DFT results

We ran DFT (r2SCAN) on an O atom (bonded to 1 In and 2 Zn; 2.81 Å from the defect) at an O vacancy (charge +2; the missing O was bonded to 3 In; nearest metals In at 2.4 Å, In at 2.6 Å, In at 2.9 Å, Zn at 3.1 Å and In at 4.0 Å) in a-InGaZnO4 at a low density of 4.75 g/cm³ (remark: such values missed their lab check; a learned potential made the glass) and found that its quadrupole coupling C_Q of ¹⁷O is 6.56 MHz and its field-gradient asymmetry η is 0.30.